First-principles data

Calculations on the (01-15) facet of Mn4 Pt1 Rh3 (R-3m) with r²SCAN yield a work function of 4.2 eV.

Calculations on the (112) surface of Pt3Si (I4/mcm) with r²SCAN yield a work function of 5.2 eV.

Calculations on the (110) surface of Na3Co4Sn13 (Pm-3n) (no spin) with r²SCAN yield a work function of 3.2 eV.

With r²SCAN, we obtain for the (001) facet of H5 Mn4 V1 (I4/m) a work function of 4.1 eV.

Calculations on the (112) facet of B1 Mo1 W1 (P4/mbm) with r²SCAN yield a work function of 4.0 eV.

With PBEsol, we obtain for the (112) facet of C1 Cr1 Mn1 Ti1 (P4/nmm) a work function of 4.1 eV.

With r²SCAN, we obtain for the (001) facet of P1 V2 (Pnma) a work function of 4.5 eV.

With r²SCAN, we obtain for the (3-1-21) facet of Al1 Fe8 (R-3) a work function of 4.0 eV.

With r²SCAN, we obtain for the (110) facet of Fe1 Ga1 (P4/mmm) a work function of 4.5 eV.

Calculations on the (012) surface of InGaSnGe2Te (Pmma) with r2SCAN+rVV10 yield a work function of 4.5 eV.

Calculations on the (102) surface of ThIrCu (Pnma) with r²SCAN yield a work function of 3.2 eV.

Calculations on the (10-10) surface of ThHf2Fe9 (P63/mmc) with r²SCAN yield a work function of 3.7 eV.

With r²SCAN, we obtain for the (010) facet of In3 Na1 (Pnma) a work function of 3.7 eV.

With r²SCAN, we obtain for the (031) facet of O1 Zr3 (Imma) a work function of 3.9 eV.

Calculations on the (10-1) surface of SnGe (C2/m) with r²SCAN yield a work function of 4.6 eV.

Calculations on the (111) surface of V2Mn3C3 (C2/m) with r²SCAN yield a work function of 4.2 eV.

Calculations on the (103) facet of Ga2 Mn2 Pa1 (I4/mmm) with r²SCAN yield a work function of 4.2 eV.

With r²SCAN, we obtain for the (401) facet of B2 Be3 Si1 (Pnma) a work function of 4.2 eV.

With r²SCAN, we obtain for the (001) facet of Co4 Fe3 (I4/mmm) a work function of 4.0 eV.

With r²SCAN, we obtain for the (103) facet of Fe2 Ge2 Th1 (I4/mmm) a work function of 3.9 eV.

With r²SCAN, we obtain for the (0001) surface of Ni4AlSi3 (P-6m2) (no spin) a work function of 5.2 eV.

Calculations on the (10-12) facet of Al1 Mn3 Ti2 (P63/mmc) with r²SCAN yield a work function of 3.9 eV.

With r²SCAN, we obtain for the (001) facet of Bi1 Nb6 W1 (P4/nmm) a work function of 4.3 eV.

Calculations on the (110) facet of C1 Mn2 (Pbcn) with r²SCAN yield a work function of 3.5 eV.